DFT (PBEsol) gives Lu2AsBi (R-3m) a Debye temperature derived from elastic moduli of 229.6 K.
hybrid DFT (HSE06) predicts that Zn2GeSiN4 (I-42m) (-2% uniaxial strain along [001]) has a computed bandgap energy of 3.3 eV.
DFT (PBEsol) gives HfNbC₂ (hafnium niobium carbide) (P6̄m2) an E_f of -0.6 eV atom⁻¹.
SevenNet-0 (machine-learned potential) predicts that Ba₃ZnO (barium zinc oxide) (Pm3̄m) (on the lattice of Ca3ZnO) (remark: without LO-TO splitting) has an ω_max(Γ) of 255 1/cm.
Stillinger-Weber (force field) predicts that Zn₅CdSe₂Te₄ (P3m1) has a lowest optical phonon frequency at Γ (imaginary shown as negative) of 30.50 1/cm.
DFT (r2SCAN) gives MgScCu₂ intermetallic (Fm3̄m) (+2% biaxial strain in the (111) plane, other dimensions held) a mean nearest-neighbor separation of 2.743 angstrom, a shortest Cu–X distance (X in the first shell) of 2.738 angstrom and a largest Cu–ligand distance in the first coordination shell of 2.801 angstrom.
DFT (r2SCAN) predicts that NbRuIrCo intermetallic (Pmmm) (at 1.5 GPa) has a largest Ru–ligand distance in the first coordination shell of 2.699 angstrom and a volume change of -0.504 %.
DFT (PBEsol) predicts that HfRu₂Si₂ (hafnium ruthenium silicide) (I4/mmm) (remark: without LO-TO splitting) has an ω_max(Γ) of 522 1/cm.
PBEsol+DMFT predicts that TiN₂O₆F₂ (P3̄) has a max. long-lived d moment (PM state) of 0.033 μB and a largest equal-time local magnetic moment of any d shell of 1.202 μB.
DFT (PBEsol) gives ScRbC₂S₄O₂ (P1̄) a static k value of 11.
DFT (r2SCAN) predicts that wurtzite cadmium telluride (-1% uniaxial strain along [0001]) has a lowest optical phonon frequency at Γ (imaginary shown as negative) of 27.64 1/cm.
DFT (PBEsol) predicts that FePt₂Ni intermetallic (P4/mmm) has a mean atomic volume of 13 Å^3/atom.